First-principles data

1. (0001) trigonal InNa3Cl6 surface, d_slab = 18.5 Å: PBEsol electron affinity 4.58 eV
2. (001) orthorhombic InAg2 surface (No. 62), d_slab = 13.2 Å: HSE06 (remark: doubtful: it includes the strain energy of another functional's geometry) surface energy 0.82 J/m²
3. (10-10) trigonal SnTe2 surface (No. 164), d_slab = 11.1 Å: HSE06 density of states within about 0.2 eV of the Fermi level 0.624 states/eV per atom
4. orthorhombic La2STe2 (No. 36), point defect Se_Te (10-fold site), site fraction 1/12: TM (remark: doubtful: it includes the strain energy of another functional's geometry) substitution energy -0.63 eV
5. MgHf5N6 (C2/m): PBEsol volume 11.1 Å³ per atom
6. CaNiAgGe (P4/nmm), (101) surface, 11.0 Å film: r2SCAN surface energy 0.66 J/m²
7. (100) tetragonal AlIn4As5 surface (No. 82), d_slab = 19.0 Å: BEEF-vdW electron affinity 3.97 eV
8. tetragonal SnNi2Zr2 (No. 136): r²SCAN+rVV10 (remark: doubtful: it includes the strain energy of another functional's geometry) formation energy -0.62 eV per atom
9. (010) orthorhombic Ga5PAs3Sb surface (No. 44), d_slab = 4.0 Å: HSE03 theoretical band gap 1.54 eV
10. CeNi2P2 (I4/mmm), (100) surface, 7.8 Å film: r2SCAN (remark: doubtful: it includes the strain energy of another functional's geometry) surface energy 1.50 J/m²
11. (100) tetragonal Y2Sb surface (No. 129), d_slab = 4.4 Å: HISS+SOC (remark: doubtful: it includes the strain energy of another functional's geometry) surface energy 0.97 J/m²
12. (11-20) trigonal AlLaSi2 surface (No. 164), d_slab = 10.4 Å: r²SCAN+SOC theoretical band gap 0.00 eV
13. (010) orthorhombic CuAgCa4N2 surface (No. 38), d_slab = 7.0 Å: r2SCAN mean distance to the nearest neighbour 2.326 Å, distance between the film's outermost nuclei 5.833 Å, shortest distance between two atoms 2.195 Å
14. rhombohedral Ti2Se3 (No. 167): PBEsol elastic constant C33 154.4 GPa, elastic constant C44 69.56 GPa, Poisson's ratio (Hill average) 0.263, longitudinal speed of sound in a polycrystal 5.276 km/s, transverse speed of sound in a polycrystal 2.993 km/s, elastic Debye temperature 366.4 K
15. tetragonal SnRu5Hf4 (No. 123): HISS density of states within about 0.2 eV of the Fermi level 0.080 states/eV per atom
16. AlSr, film, in (11-20) orientation,, thickness of about 9 Å, with substitution of the outermost Al by Ga: PBEsol density of states within about 0.2 eV of the Fermi level 1.010 states/eV per atom